Computed values

Compound, Symmetry, System, Theory, Remark, Result
indium phosphide (InP), F-43m, "perfect screw dislocation, dislocation with b = 1/2⟨110⟩ lying along ⟨110⟩, lowest-lying core structure located, periodic dipole model, 20 Å between cores", r²SCAN, not checked against measurements, minimum indium-phosphorus bond length at the dislocation core 2.51 Å; largest In–P bond distance in the core region 2.68 Å; P-P bond length at the dislocation core 2.24 Å; In-In bond length at the dislocation core 2.81 Å
fluorine-passivated Si(100)-2×1 surface with one fluorine atom on each dimer atom, -, "etch step F2(g) → F (on a further Si) + F (on the site's neighbour Ge and the site's own Si), with the surface's Ge-Si (the named bond) parted (the first reaction of F2 near the Si-Ge back bond of (*Ge)(*Si)(*SiF)SiF; Ge in place of one of the site's Si neighbours), cell area 1.18 nm²", HSE06-D3(BJ)//r2SCAN+rVV10, "its k-points omit Γ, so the gap may be too wide", "theoretical gap between the highest occupied and lowest unoccupied levels of the thin slab before reaction, including surface states 1.88 eV; energy of the highest occupied state of the initial slab, referenced to vacuum -7.11 eV; slab LUMO energy vs. vacuum before the reaction step -5.23 eV; theoretical energy gap Eg of the thin slab with its surface states after reaction, before product desorption 1.55 eV"
CH2OH adsorbed on Ru(0001) precovered with 1.3 cod per nm², -, "1.59 nm² cell, cod: 1,5-cyclooctadiene", rev-vdW-DF2, -, net atoms-in-molecules (AIM) charge of the adsorbate -0.33 e; change in surface work function after adsorption -0.16 eV; maximum harmonic vibrational wavenumber of the adsorbate 3445 cm⁻¹
InF3(01-12), -, "ligand transfer F* + GaCl3 → Cl* + GaFCl2, which hands Cl to a top In atom (originally bonded to 6 F), 1.17 nm² cell", RPBE//r2SCAN+rVV10, not checked against measurements, E(most strongly bound state found) − E(separated reactants) -1.10 eV; ΔEr from the lowest-energy bound state found to the separated products 1.22 eV